Simulation summary

crystal, space group, case, functional, remark, "Pd-rich equilibrium activation enthalpy of diffusion via V_Pd, with its most stable site as the zero of energy [eV]", "equilibrium activation energy for diffusion by the Pd vacancy mechanism, relative to its most stable site (Si-rich limit) [eV]"
dipalladium silicide, P-62m, "Nb solute, element-rich limits at μ_i = μ_i(pure element) or where a vacancy formation energy reaches zero, other compounds neglected", r2SCAN, this method missed its lab check, 4.19, 2.22